DFT results

Calculations on CCHCC(C)O adsorbed on Ir(211) with r2SCAN+rVV10//rev-vdW-DF2 (remark: the same calculation in rev-vdW-DF2 missed its lab check) yield a formation energy (against CH4(g), H2O(g) and H2(g)) of 6.75 eV.
Calculations on SiH2OC(CH3)(CHC(CH3)(O)) adsorbed on Ni/Si-terminated NiSi(010) (axes b < a < c) with r2SCAN+rVV10//rev-vdW-DF2 (remark: the same calculation in rev-vdW-DF2 missed its lab check; some starts fell apart, so it may be short-lived) yield a formation energy (against CH4(g), H2O(g), SiH4(g) and H2(g)) of 1.97 eV.
Calculations on the Rh vacancy on fcc Rh(210) (in a larger cell of 180 sites, ideal cut) with PBEsol (remark: not checked against measurements; this ideal face wouldn't be stable in equilibrium) yield a formation energy (against the bulk) of -0.02 eV.
Calculations on MoHCp adsorbed on Mo(111) with optB88-vdW//rev-vdW-DF2 (remark: the same calculation in rev-vdW-DF2 missed its lab check) yield a formation energy (against Mo(s), CH4(g) and H2(g)) of 2.95 eV.
Calculations on one F atom replacing one O atom in a-In2O3 (site: O, original bonds: In 2.06/2.13/2.21/2.44 Å, Fermi level: CBM, reference states: ½F2 and ½O2) with HSE06 (relaxed in HSE06) (remark: a learned potential made the glass; not checked against measurements; one site in one model; the ion has left its site, so it's more like an interstitial near a neutral vacancy; includes a lasting rearrangement of the glass) yield a formation energy (charge -1) of 1.40 eV.
Calculations on V_O near the a-HfO2/a-InGaZnO4 interface (site with 2 Ga and 1 In neighbors in amorphous InGaZnO4, 6.3 Å away from interface 1, electron chemical potential at the a-InGaZnO4 VBM, with respect to O2 molecules) with r2SCAN (remark: one site in one model; a nearby site is lower; a lower state of another sort isn't counted; not converged with the cell's size; a lower structure may be missing; not checked against measurements) yield a formation energy (charge +2) of 0.90 eV.
With optB88-vdW//rev-vdW-DF2, we obtain for SiF2N(CH3)2 surface species on a TaSi2(10-12) slab with silicon termination (remark: the same calculation in rev-vdW-DF2 missed its lab check) a formation energy (against CH4(g), NH3(g), SiH4(g), HF(g) and H2(g)) of -2.86 eV.
Calculations on CH2CCHC adspecies on the Si-terminated (011) surface of PtSi (cell axes b < a < c) with optB88-vdW//rev-vdW-DF2 (remark: the same calculation in rev-vdW-DF2 missed its lab check) yield a formation energy (against CH4(g) and H2(g)) of 5.59 eV.
Calculations on Ru(cyclo[C(CHCH3)CHCHCHCH])(dmpd) adsorbed on Ru(0001) (dmpd: 2,4-dimethylpentadienyl) with RPBE//rev-vdW-DF2 (remark: the same calculation in rev-vdW-DF2 missed its lab check) yield a formation energy (against Ru(s), CH4(g) and H2(g)) of 16.13 eV.
Calculations on Ni(111) slab with adsorbed atomic Si with RPBE//rev-vdW-DF2 (remark: the same calculation in rev-vdW-DF2 missed its lab check) yield a formation energy (against SiH4(g) and H2(g)) of -0.43 eV.
Calculations on CH3NC(CH3)NC on the mixed cobalt/silicon-terminated CoSi (100) surface with RPBE//rev-vdW-DF2 (remark: the same calculation in rev-vdW-DF2 missed its lab check) yield a formation energy (against CH4(g), NH3(g) and H2(g)) of 6.22 eV.
With DD-PBE0, we obtain for F on O's site in amorphous Ga-Zn oxide (Ga:Zn = 1:5) (at an O site originally bonded to Ga at 1.87 Å, Zn at 2.02 Å, Zn at 2.03 Å, Zn at 2.12 Å, Fermi level at the conduction band minimum, against ½F2 and ½O2) (remark: a learned potential made the glass; not checked against measurements; one site in one model) a formation energy (charge +1) of 0.03 eV.